{"compound": "BaSrHf2O6", "space_group": "Pmm2", "system": "+3.6% uniaxial strain along [001], other dimensions held", "method": "DFT (PBE)", "calculated smallest direct gap [eV]": 3.652}